the (-111) surface of monoclinic HfO2, bare at first, after ligand exchange of 6.9 O per nm² at a ratio of 2 Br per O (A = 1.31 nm² per surface cell) was studied in r2SCAN+rVV10 (remark: a rebuilt layer, which a real surface needn't reach), where its post-modification average Hf–O back-bond distance (unbroken bonds) at surface Hf sites with 2 added Br equals 2.103 angstrom.